Calculated properties

With DFT-r2SCAN, we obtain for the (110) surface plane of IrNiGeSi (space group Pmm2, no. 25) (6.8 Å thick layer) a computed bandgap of 0.0 eV. Calculations on Cd$_3$HgSe$_4$ (space group Pc, no. 7) with PBE+D3(BJ) yield a computed bandgap of 0.2 eV. With DFT-PBE, we obtain for Na3SbS4 (space group I-43m) a low-frequency dielectric constant of 18. Calculations on the (110) surface of CoCuAl2 (space group P4/mmm) (10.1 Å film) with DFT-PBEsol yield a density of states within about 0.2 eV of the Fermi energy of 0.487 states/eV per atom and a maximum site-projected spin moment of 0.486 μB. With HSEsol, we obtain for Ce$_3$HfO$_8$ (space group Pm-3m, no. 221) (remark: doubtful: it includes the strain energy of another functional's geometry) an energy of mixing ΔE$_{mix}$ (reference states: CeO$_2$ and HfO$_2$, both in space group Fm-3m) of 45.53 meV atom⁻¹. With DFT-r2SCAN, we obtain for GaIn$_2$P$_2$As (space group Cm, no. 8) a density ρ of 4.891 g cm⁻³, an average distance from each atom to its closest neighbor of 2.488 Å, a cell length a of 18.02 Å, a lattice parameter b of 4.112 Å, a c of 8.210 Å and an angle β between the conventional lattice vectors a and c of 103.2 °. Calculations on the (101) surface plane of epsilon-TiH$_2$ (7.6 Å thick layer) with DFT-PBE yield a density of states within about 0.2 eV of the Fermi energy of 0.514 states/eV per atom. Calculations on a neutral bromine-on-tellurium antisite defect in Hg$_3$Te$_2$Br$_2$ (space group I2$_1$3, no. 199) (vs. pure elements, 28 atoms/cell) with PET-MAD-S 1.6 (machine-learned potential) yield an E$_f$ of 0.1 eV. Calculations on a 2D form of InGaSe$_2$ (space group P-3m1, no. 164) (layer count 3) with r2SCAN+D3(BJ) (remark: doubtful) yield an EA of 4.6 eV. With DFT (LDA), we obtain for AlGaS$_3$ (space group R3c, no. 161) a second-order elastic constant C$_{33}$ of 180.2 GPa, a second-order elastic constant C$_{44}$ of 40.37 GPa, a maximum zone-centre vibrational frequency of the computational cell of 403.7 cm⁻¹, a VRH Poisson's ratio of 0.306, a polycrystalline longitudinal sound velocity of 6.773 km/s and a v$_t$ (polycrystal) of 3.584 km/s. With SevenNet-l3i5 (machine-learned potential), we obtain for phosphorus on the oxygen site in ZrO$_2$ (space group P4$_2$/nmc, no. 137) (1 out of 16) an energy of substitution of 6.7 eV. With PBE+D3(BJ), we obtain for a 2D form of α-TiBr$_3$ (1L nanosheet) a total magnetic moment per atom of 0.2 μ_B/atom.